Simulation summary

gas-phase reaction AlH2Me → AlH2 + Me | a collision-limit estimate on ωB97M(2)//PBE0-D3(BJ) (remark: not checked against measurements) | log10 k∞ (s⁻¹), upper bound, 200 °C: -21.3 | log10 k∞ (s⁻¹), upper bound, 300 °C: -14.6 | log10 k∞ (s⁻¹), upper bound, 400 °C: -9.8
gas-phase reaction SnH3Ph → SnH3 + Ph | a collision-limit estimate on r2SCAN-D4//PBE0-D3(BJ) (remark: not checked against measurements) | log10 k∞ (s⁻¹), upper bound, 200 °C: -14.1 | log10 k∞ (s⁻¹), upper bound, 300 °C: -8.5 | log10 k∞ (s⁻¹), upper bound, 400 °C: -4.6
gas-phase reaction HfPh(OMe)3 → Hf(OMe)3 + Ph | a collision-limit estimate on ωB97M-V//PBE0-D3(BJ) (remark: not checked against measurements) | log10 k∞ (s⁻¹), upper bound, 200 °C: -21.1 | log10 k∞ (s⁻¹), upper bound, 300 °C: -14.0 | log10 k∞ (s⁻¹), upper bound, 400 °C: -9.0
gas-phase reaction AlMeCl2(NHMe2) → AlMeCl2 + HNMe2 | a collision-limit estimate on CCSD(T)//PBE0-D3(BJ) (remark: not checked against measurements) | log10 k∞ (s⁻¹), upper bound, 200 °C: 1.8 | log10 k∞ (s⁻¹), upper bound, 300 °C: 4.7 | log10 k∞ (s⁻¹), upper bound, 400 °C: 6.8
the gas-phase reaction Fe(C6H6)(dmbd) → Fe(C6H6) + dmbd, dmbd: 2,3-dimethylbutadiene | a collision-limit estimate on CCSD(T)//PBE0-D3(BJ) (remark: not checked against measurements; a large T1 diagnostic; the program warned about an electronic state) | log10 k∞ (s⁻¹), upper bound, 200 °C: -12.9 | log10 k∞ (s⁻¹), upper bound, 300 °C: -7.2 | log10 k∞ (s⁻¹), upper bound, 400 °C: -3.2
gas-phase reaction AlMeF2 → AlMeF + F | a collision-limit estimate on PBE0-D3(BJ) (remark: not checked against measurements) | log10 k∞ (s⁻¹), upper bound, 200 °C: -52.8 | log10 k∞ (s⁻¹), upper bound, 300 °C: -40.6 | log10 k∞ (s⁻¹), upper bound, 400 °C: -32.0